Simulation summary

According to scalar-relativistic LDA, an isolated pair of neutral I and Au atoms (lowest electronic state found, head-on collision, by centre-of-mass energy) (remark: not checked against measurements) has a distance of closest approach (at 1000 eV) of 0.772 Å and a distance of closest approach (at 3000 eV) of 0.569 Å. According to scalar-relativistic CCSD(T), a neutral Al atom interacting with a neutral Ni atom in vacuum (lowest electronic state found, head-on collision, by centre-of-mass energy) (remark: not checked against measurements) has a distance of closest approach (at 3000 eV) of 0.2959 Å. According to scalar-relativistic ωB97M-V, a neutral Kr atom interacting with a neutral Os atom in vacuum (lowest electronic state found, head-on collision, by centre-of-mass energy) (remark: not checked against measurements) has a distance of closest approach (at 300 eV) of 0.939 Å, a distance of closest approach (at 1000 eV) of 0.692 Å and a distance of closest approach (at 3000 eV) of 0.510 Å. At the scalar-relativistic MP2 level, an isolated pair of neutral Si and Sr atoms (lowest electronic state found, head-on collision, by centre-of-mass energy) (remark: not checked against measurements) shows a distance of closest approach (at 1 eV) of 2.232 Å, a distance of closest approach (at 3 eV) of 1.966 Å, a distance of closest approach (at 10 eV) of 1.627 Å, a distance of closest approach (at 30 eV) of 1.339 Å, a distance of closest approach (at 100 eV) of 1.037 Å and a distance of closest approach (at 300 eV) of 0.750 Å. At the scalar-relativistic ωB97M-V level, a neutral Fe atom interacting with a neutral Hg atom in vacuum (lowest electronic state found, head-on collision, by centre-of-mass energy) (remark: not checked against measurements) shows a distance of closest approach (at 1000 eV) of 0.655 Å and a distance of closest approach (at 3000 eV) of 0.4768 Å. At the scalar-relativistic CCSD(T) level, a neutral H atom interacting with a neutral Hg atom in vacuum (lowest electronic state found, head-on collision, by centre-of-mass energy) (remark: not checked against measurements) shows a distance of closest approach (at 1000 eV) of 0.2277 Å and a distance of closest approach (at 3000 eV) of 0.1327 Å. According to scalar-relativistic LDA, a neutral B atom interacting with a neutral Au atom in vacuum (lowest electronic state found, head-on collision, by centre-of-mass energy) (remark: not checked against measurements) has a distance of closest approach (at 1 eV) of 1.384 Å, a distance of closest approach (at 3 eV) of 1.334 Å, a distance of closest approach (at 10 eV) of 1.218 Å, a distance of closest approach (at 30 eV) of 1.051 Å, a distance of closest approach (at 100 eV) of 0.834 Å and a distance of closest approach (at 300 eV) of 0.633 Å. At the scalar-relativistic LDA level, a neutral Br atom interacting with a neutral Hg atom in vacuum (lowest electronic state found, head-on collision, by centre-of-mass energy) (remark: not checked against measurements) shows a distance of closest approach (at 1000 eV) of 0.704 Å and a distance of closest approach (at 3000 eV) of 0.515 Å. According to scalar-relativistic r²SCAN, a neutral He atom interacting with a neutral Nb atom in vacuum (lowest electronic state found, head-on collision, by centre-of-mass energy) (remark: not checked against measurements) has a distance of closest approach (at 1 eV) of 1.602 Å, a distance of closest approach (at 3 eV) of 1.400 Å, a distance of closest approach (at 10 eV) of 1.154 Å, a distance of closest approach (at 30 eV) of 0.906 Å, a distance of closest approach (at 100 eV) of 0.641 Å and a distance of closest approach (at 300 eV) of 0.4423 Å. According to scalar-relativistic PBE0, a neutral He atom interacting with a neutral Ir atom in vacuum (lowest electronic state found, head-on collision, by centre-of-mass energy) (remark: not checked against measurements) has a distance of closest approach (at 300 eV) of 0.4746 Å, a distance of closest approach (at 1000 eV) of 0.3014 Å and a distance of closest approach (at 3000 eV) of 0.1848 Å. According to scalar-relativistic PBE0, a neutral Br atom interacting with a neutral Bi atom in vacuum (lowest electronic state found, head-on collision, by centre-of-mass energy) (remark: not checked against measurements) has a distance of closest approach (at 300 eV) of 0.971 Å, a distance of closest approach (at 1000 eV) of 0.719 Å and a distance of closest approach (at 3000 eV) of 0.522 Å. According to scalar-relativistic ωB97M-V, a neutral Mo atom interacting with a neutral Au atom in vacuum (lowest electronic state found, head-on collision, by centre-of-mass energy) (remark: not checked against measurements) has a distance of closest approach (at 1000 eV) of 0.733 Å and a distance of closest approach (at 3000 eV) of 0.536 Å.